Calculated properties

According to DFT-r2SCAN, a (100)-oriented slab of Rb2NiH4 (thickness: approx. 9 Å, indexing: ordered cell, substitution: F for outermost H) has an ionization potential (IP) of 4.09 eV. According to HSE03, a RbAlPH(11-20) slab in P63mc, no. 186 (7.9 Å thick) has an ionization potential (IP) of 3.85 eV. At the N12 level, a (10-10)-oriented slab of cesium bromide (≈13 Å thick, Cs → Tl substitution at the outermost Cs sites) shows an ionization potential (IP) of 5.41 eV. According to DFT-HSE06, a ScSe2(001) slab in C2/m, no. 12 (20.9 Å thick) has an ionization potential (IP) of 5.52 eV. At the r2SCAN+rVV10 level, a Mg2CdZnO4(010) slab in Cm, no. 8 (8.3 Å thick) shows an ionization potential (IP) of 5.77 eV. At the DFT-HSE06 level, a chalcopyrite GaAs0.5Sb0.5(110) slab (4.2 Å thick) shows an ionization potential (IP) of 5.42 eV. According to rVV10, a 2D sheet of phosphonium bromide in P4/nmm, no. 129 (3 monolayers) has an ionization potential (IP) of 7.12 eV. According to DFT-r2SCAN, a B4NP2As(010) slab in Cm, no. 8 (7.6 Å thick) has an ionization potential (IP) of 5.68 eV. According to SCAN+rVV10, the (001) surface of NaMoF6 in Fm-3m (4.2 Å film) has an ionization potential (IP) of 6.13 eV. According to PBEsol+D3(BJ), a 2D sheet of SnSSe in P2/m, no. 10 (layer number N = 1) has an ionization potential (IP) of 6.20 eV. At the DFT (LDA) level, an alpha-vanadium(V) oxide(100) slab in Pmmn, no. 59 (7.1 Å thick) shows an ionization potential (IP) of 7.88 eV. At the HISS+SOC level, a Cs2TlCl5(100) slab in I4mm, no. 107 (15.4 Å thick) shows an ionization potential (IP) of 8.42 eV. According to DFT-PBEsol, the (010) surface of Ga2Al2NP3 in Cm (5.5 Å film) has an ionization potential (IP) of 5.34 eV. According to DFT-r2SCAN, the (100) surface of CsNaPo in P4/nmm (10.7 Å film) has an ionization potential (IP) of 3.63 eV. According to DFT-r2SCAN, a FrAsSe3(100) slab in P21, no. 4 (19.8 Å thick) has an ionization potential (IP) of 4.05 eV. At the DFT-PBEsol level, an ordered Rb0.5K0.5Au(010) slab in Amm2, no. 38 (4.7 Å thick) shows an ionization potential (IP) of 1.78 eV.